Calculated properties

crystal & space group & case & theory & remark & result \\
\hline
beta-trisilicon tetranitride & P6$_{3}$/m & substitutional Zn impurity at the Si site, neutral, 2 unpaired electrons & DFT-PBEsol & its small supercell probably lowers the symmetry; the force constants are rough; sensitive to a small gap between the defect's levels & stretching force constant between Zn and N (the 2 nearest N) 10.9 eV/Å²; stretching force constant between Zn and N (the 3rd to 4th nearest N) 8.1 eV/Å² \\
Cl_i in a-In-Ga-Zn-O (In:Ga:Zn = 3:2:1) & - & mean over sites & DFT-HSE06 & a learned potential made the glass; not checked against measurements; a lower hop is often missed; one hop doesn't show how mobile it is & lowest single-hop barrier (charge -1, Cl moves to another place) 1.32 eV \\
grain-boundary diffusion of Bi along the Σ11 (113)[1$\bar{1}$0] symmetric tilt boundary of fcc Cu & - & - & DFT-PBEsol & the same calculation in r2SCAN missed its lab check & migration barrier of the pair of substitutional Bi and a vacancy on Cu sites (along [1-10]) 1.31 eV; migration barrier of the pair of substitutional Bi and a vacancy on Cu sites (along [33-2]) 1.50 eV \\
the reaction SiH2I2* → SiHI2* + H* on Si-terminated IrSi(011) (axes b < a < c) precovered with 7.6 Si per nm² & - & 1.57 nm² cell & harmonic transition-state theory on r2SCAN+rVV10//rev-vdW-DF2 & the same calculation in rev-vdW-DF2 missed its lab check on clean surfaces' barriers & log10 of the forward rate constant in s⁻¹ (200 °C) 11.1; log10 of the forward rate constant in s⁻¹ (300 °C) 11.3; log10 of the forward rate constant in s⁻¹ (400 °C) 11.5; log10 of the backward rate constant in s⁻¹ (300 °C, per site at unit coverages) -11.2; log10 of the reaction probability per collision from the gas (300 °C) -0.5 \\
H-passivated Ge(111) surface with one H per top-layer Ge & - & ordered monolayer of the alkene C8H8 (Ge-H* + R-CH=CH2 → Ge-CH2CH2R*, R = phenyl) & optB88-vdW on rev-vdW-DF2 geometries & not checked against measurements; a small difference, which magnifies errors & reaction energy per added molecule (on going from 3.61 to 4.81 per nm², negative if favourable) -1.3 eV \\
wurtzite gallium mononitride & - & complex formed by a substitutional Be impurity at the Ga site and a Ga vacancy, charge -1, spin 3/2, about C1 symmetry, nucleus: N with 3 Ga at 1.92 to 1.93 Å, 3.62 Å from the atom with the most spin, mean of 2 alike & r2SCAN on HSE06 geometries & in a test radical the isotropic part was over 25% off the all-electron value & isotropic ¹⁴N hyperfine coupling a 19.2 MHz; axial ¹⁴N hyperfine coupling b (A∥ = a + 2b) 11.8 MHz \\
amorphous Ga-Zn-O with Ga:Zn = 1:1 & - & O atom (bonded to 1 Ga and 3 Zn at 1.84 to 2.11 Å) (the higher in coupling of 2 such), defect-free, quenched sample 7 & DFT-r2SCAN & such values missed their lab check; a learned potential made the glass & quadrupole coupling C_Q of ¹⁷O 2.64 MHz; field-gradient asymmetry η 0.65 \\
dissociation of adsorbed SiH$_{2}$Cl$_{2}$ into SiHCl$_{2}$* and H* on Si-terminated WSi$_{2}$(112) (tetragonal phase) bearing 9.6 CO per nm² & - & 1.24 nm² cell & harmonic transition-state theory on RPBE//rev-vdW-DF2 & the layer has a lower arrangement that the search missed; the surface itself rearranges; counts from the reactant's rearranged layer; the top may be too high, as its layer is in a higher form than the reactant's; the search may have missed a lower arrangement of the layer; may include a further rebuilding of the surface; the layer is metastable; only an estimate, as no saddle converged & log10 of the reaction probability per collision from the gas (300 °C, if the layer doesn't block it) -28.1 \\
reaction SiH$_{4}$* + F* -> SiH$_{3}$* + HF* on silicon-terminated NbSi$_{2}$(10$\bar{1}$2) precovered with 16.3 F/nm² & - & 1.53 nm² cell & optB88-vdW//rev-vdW-DF2 & not checked against measurements; the surface itself rearranges; it may split as it lands; the layer rearranges into a higher form than its reference, and a lower one may exist; the layer has a lower arrangement that the search missed; may include a further rebuilding of the surface & reaction energy (each species adsorbed separately) 1.54 eV \\
2H-MoS$_{2}$ (P63/mmc) containing 2.3×10²¹ cm⁻³ substitutional Te_S defects (6.25% of S sites) & - & bulk layered crystal, periodic array of neutral dopants, at the undoped r2SCAN+rVV10 lattice, no spin-orbit coupling & LAK on r2SCAN+rVV10 geometries & not checked against measurements & dopant scattering potential for electrons (rms matrix element times cell volume, between states 1.14 Å⁻¹ apart and 0.02 eV from the band edge) 13 eV Å³ \\
gaseous GeMe2(CF3) & - & name: dimethyl(trifluoromethyl)germanium & binary-encounter-Bethe (BEB) theory on G0W0 levels//ωB97X-D3(BJ) & not checked against measurements & total electron-impact ionization cross section at 10 eV 0.176 Å²; total electron-impact ionization cross section at 12 eV 0.515 Å²; total electron-impact ionization cross section at 15 eV 1.39 Å²; total electron-impact ionization cross section at 20 eV 4.12 Å²; total electron-impact ionization cross section at 30 eV 8.74 Å²; total electron-impact ionization cross section at 50 eV 12.9 Å² \\
fluorinated wurtzite-phase ZnO(10$\bar{1}$0) carrying 11.9 F/nm² & - & O atom (bonded to H and C; donating an H bond to O) of intact adsorbed hexafluoroacetylacetone (enol), coverage 0.75 per nm² & HSE06 ΔSCF on r2SCAN+rVV10 geometries & not checked against measurements; the surface is metastable, as it has a lower form; at best metastable, as a reacted form is lower; a bond of the surface opens; less sure, as electrons probably drifted into a level that the hole pulls down & core-level O 1s binding-energy shift (relative to O bonded to H and C in gaseous Hhfac) 0.64 eV \\
uncovered (111) face of iridium & - & band of the Ir-F stretch of F bonded to Ir (one mode per cell) at the reacting site before the step F* + SiF3* → SiF4 (earlier: SiF4 dissociates at its bond to F), 1.0 nm² cell & DFT-PBEsol & such values missed their lab check in r2SCAN+rVV10 & harmonic wavenumber 543 cm-1 \\
transition state 2 for aqueous-phase rupture of the Si–N bond by F⁻ in a SiF$_{3}$-N(CH$_{3}$)$_{2}$ cluster representing SiCN & - & 3 further explicit waters, etchant at 1 mol/L, associative path; at this point: Si-O forms & ωB97M-V/SMD//B3LYP-D4 & - & Si-N Wiberg bond order (bond to the leaving group) 0.68; intrinsic atomic orbital charge on the central Si 1.97 e; intrinsic atomic orbital charge on the leaving N -0.70 e; Si-O Wiberg bond order (forming bond) 0.07 \\
gas-phase ligand-exchange reaction ZrCl$_{4}$ + GeH$_{4}$ → ZrHCl$_{3}$ + GeH$_{3}$Cl & - & - & CCSD(T)//ωB97X-D3(BJ) & not checked against measurements; its basis overbinds saddles with such heavy atoms, so the barrier is probably too low & activation enthalpy at 298 K (from separated reactants, singlet path) 141.4 kJ/mol \\
tantalum diboride & P6/mmm & Pt diffusing by the vacancy mechanism, on Ta's site, paired with a vacancy of Ta & DFT-r2SCAN & - & Bader charge of Pt (at the transition state) -0.66 e; magnetic moment of Pt (at the transition state) 0 μB; relaxation volume (at the transition state) 6.9 Å³; shortest Pt-B distance (at the transition state) 2.12 Å; shortest Pt-Ta distance (at the transition state) 2.65 Å \\
initially bare ZrN(100) in which 7.2 N per nm² have been substituted by O & - & reaction N(surface) + H2O(g) + 1/2 H2(g) → O(surface) + NH3(g), 0.84 nm² cell & rev-vdW-DF2//r2SCAN+rVV10 & not checked against measurements & mean reaction energy (from zero up to this coverage) -0.07 eV; mean reaction energy (from 4.8 per nm² up to this coverage) 0.34 eV \\
hydroxylated α-Al$_{2}$O$_{3}$(1$\bar{1}$02) (4.1 terminal OH/nm², 4.1 bridging OH/nm²) & - & surface O atom (bonded to H and Al, and to Si of the adsorbate; accepting an H bond from O, donating an H bond to Cl; 0.2 Å above the adsorbate-free surface's top heavy atom) beside reacted SiMe3Cl (split into C3H9Si (on O) and Cl (on Al)), coverage 0.82 per nm² & HSE06 ΔSCF on r2SCAN+rVV10 geometries & its lab check passed, but had no case like this; other products may be lower & core-level O 1s binding energy (from the vacuum level of the adsorbate-free surface, calibrated to one measured line) 537.85 eV; core-level O 1s binding-energy shift (relative to the substrate's own line) 2.09 eV \\
indium monophosphide & F$\bar{4}$3m & nickel on the indium sublattice at the In core of an undissociated 60° perfect dislocation, Burgers vector 1/2⟨110⟩, line along ⟨110⟩, glide plane (111), core structure: glide set, with a 5/7 ring and a single period, one defect per 16.7 Å of line & HSE06 on r2SCAN geometries & not checked against measurements & most stable charge state (at the core, Fermi level at mid-gap) 0.00 e; most stable charge state (in the bulk, Fermi level at mid-gap) -1 e; transition level above the bulk valence band (0/-1, at the core) 0.80 eV; transition level above the bulk valence band (-1/-2, at the core) 1.17 eV; transition level above the bulk valence band (0/-1, in the bulk) 0.23 eV \\
unpassivated Ta(110) surface & - & reaction TaCl5 → TaCl4* + Cl* (dissociative adsorption), 1.23 nm² cell & RPBE//r2SCAN+rVV10 & not checked against measurements & adsorption energy before reaction (negative if bound) -2.51 eV; reaction energy (from the separated reactants to the product, at the best site found) -3.34 eV \\
SiCl$_{3}$F* → SiCl$_{3}$* + F* on Si-terminated HfSi(210) (b < c < a) & - & - & harmonic transition-state theory on RPBE//rev-vdW-DF2 & the path may rise further; only an estimate, as no saddle converged; further bonds break past the saddle; the reactant is unbound in this method, so this means little & log10 of the forward rate constant in s⁻¹ (200 °C) 11.5; log10 of the forward rate constant in s⁻¹ (300 °C) 11.6; log10 of the forward rate constant in s⁻¹ (400 °C) 11.7 \\
hydroxylated monoclinic ZrO$_{2}$(001) with a bridging OH coverage of 7.5 per nm², in which 1.9 OH per nm² have been replaced by Br & - & 1.07 nm² cell & HSE06//r2SCAN+rVV10 & - & highest occupied level of the slab's upper half (relative to vacuum) -7.62 eV; lowest unoccupied level of the slab's upper half (relative to vacuum) -2.92 eV \\
amorphous In-Ga-Zn oxide (In:Ga:Zn = 1:3:2) & - & Zn atom (with a share of the trapped electrons; neighbours O at 1.94, 1.98 and 2.09 Å; nearest metal In at 2.59 Å; 1.91 Å from the defect) at an O vacancy (charge 0; the missing O was bonded to 2 In, 1 Ga and 1 Zn; nearest metals In at 1.8 Å, Zn at 1.9 Å, In at 2.3 Å, Zn at 3.2 Å and Ga at 3.2 Å) & LAK ΔSCF on r2SCAN geometries & not checked against measurements; a learned potential made the glass; includes a lasting rearrangement of the glass & core-level Zn 2p binding-energy shift (relative to its element's mean in the defect-free film) -0.42 eV \\
thermal ALD, NiCp2/O$_{2}$, Ni on Ni(111) & - & doses: 10 Pa for 2 s then 100 Pa for 10 s, with 5 s purges & a mean-field microkinetic model on rev-vdW-DF2 (worse than guessing on published processes) & this model missed its lab check; the growth of metal is probably false, as such processes give oxides; may miss an oxide, with no Hubbard U; the model has no sink for the precursor's carbon, so any that stays limits growth; saturation is unsure, as dense layers rebuild the surface; self-limited growth & net Ni growth per cycle (300 °C) 2.1 atoms/nm²; net Ni growth per cycle (400 °C) 2.5 atoms/nm² \\
diplatinum silicide & I4/mmm & freestanding 1.65-nm-thick (101)-oriented thin film, 15 atomic layers, both faces Pt-terminated and cut 0.82 Å above the next Si layer, 300 K, current along [010] & RPBE on rescaled r2SCAN geometries & not checked against measurements & ballistic conductance per width (Fermi level shifted by -0.2 eV) 9.80 G₀/nm; ballistic conductance per width (Fermi level shifted by -0.1 eV) 9.87 G₀/nm; ballistic conductance per width (Fermi level shifted by +0.1 eV) 9.42 G₀/nm; ballistic conductance per width (Fermi level shifted by +0.2 eV) 9.82 G₀/nm \\
Si on B's site beside an adatom of H in free-standing monolayer h-BN & - & - & rev-vdW-DF2 & - & most stable charge with Fermi level in mid gap 0.00 e \\
hydroxylated m-HfO$_{2}$(001) with 7.6 bridging OH/nm² & - & band of the O-H stretch of weakly hydrogen-bonded OH bonded to two Hf (one mode per cell) at the reacting site after the step O-H* + MoO2Cl2 → O-MoO2Cl* + HCl, 1.1 nm² cell & r2SCAN+rVV10 & such values missed their lab check in r2SCAN+rVV10; the product may have lower forms; rough for a hydrogen-bonded group & anharmonic wavenumber (Morse estimate) 3535 cm-1 \\
reaction NiCp(NO)* → Ni(NO)* + (Cp)* on Ni-terminated δ-Ni2Si(100) (axes b < a < c) precovered with 2.9 N(CH3)2 per nm² & - & 1.05 nm² cell & r2SCAN+rVV10//rev-vdW-DF2 & the same calculation in rev-vdW-DF2 missed its lab check on clean surfaces' barriers; the layer rearranges into a higher form than its reference, and a lower one may exist; an adsorbate's ring lies on the surface, and has nearly left its metal; the barrier may be too high, as the path starts above the reactants' lowest state; a lower path, on which other bonds change too, may exist & activation barrier from the adsorbed reactant 1.39 eV \\
an O vacancy with 2 N in place of 2 O beside it near the interface of amorphous La2O3 on amorphous SiO2 & - & 1.8 Å into the amorphous La2O3 from interface 1 & TASK & one site in one model; a metastable level in HSE06; the glass itself may hold the carrier; the defect moves or rebonds away from this site; includes a wider rearrangement of the stack; the same calculation in HSE06 missed its lab check & transition level above valence band of amorphous La2O3 (0/-1) 4.25 eV; transition level above valence band of amorphous La2O3 (-1/-2) 4.12 eV \\
non-crystalline HfAl$_{2}$O$_{5}$ & - & one triplet O2 molecule, at one cell's bottleneck, centred 1.74 Å from the nearest atom of the undisturbed glass, closest contact O to Al 1.92 Å, at the transition state & r2SCAN+rVV10 & a learned potential made the glass; bonds of the glass change; the search can miss sites where the gas takes an electron or reacts; for the intact gas, which may also react with the glass; what the saddle joins is unconfirmed; the gas is partly an ion, which semilocal DFT favours; some of the gas's spin passes to the glass; one of the path's saddles is unconfirmed, so the barrier may be too low; a lower path may be missing; the top is approximate, as no saddle converged & harmonic wavenumber of the guest with the glass held still (highest mode) 1180 cm-1; harmonic wavenumber of the guest with the glass held still (2nd highest mode) 610 cm-1; harmonic wavenumber of the guest with the glass held still (3rd highest mode) 540 cm-1; harmonic wavenumber of the guest with the glass held still (4th highest mode) 370 cm-1; harmonic wavenumber of the guest with the glass held still (5th highest mode) 260 cm-1 \\
hydrogen interstitial (H_i) in the vicinity of the monolayer MoS$_{2}$/a-Al$_{2}$O$_{3}$ interface & - & 0.1 Å into the monolayer MoS2 from interface 2, bonded to 1 O at charge +1, bonded to 1 Al at charge -1 & HISS & one site in one model; includes a wider rearrangement of the stack; not converged with the cell's size; its depth differs with its charge; the same calculation in HSE06 missed its lab check & effective correlation energy U (charge 0) -0.94 eV \\
α-cristobalite SiO2(101) with 4.9 single silanols per nm² & - & band of the bend of OH bonded to Si (mixed with the Si-O stretch of OH bonded to Si; the higher in wavenumber of 2 such; one mode per cell) at the reacting site before the step O-HfCl3* + iPrOH → O-HfCl2(OiPr)* + HCl (earlier: HfCl4 binds at O-H and loses Cl as HCl), 1.6 nm² cell & r2SCAN+rVV10 & not checked against measurements & infrared intensity (per cell, field normal to the surface) 59 km/mol \\